First-principles data

Formula, System, Functional, Remark, Average reaction energy from 10.9 per nm² to this coverage [eV]
initially clean InP(110) after adsorption of 12.2 Cl atoms per nm², "reaction 1/2 Cl2(g) → Cl(surface), simulation cell with a 1.47 nm² cross-section parallel to the surface", r²SCAN+rVV10, "this method missed its lab check on metals; a rebuilt layer, which a real surface needn't reach", -1.66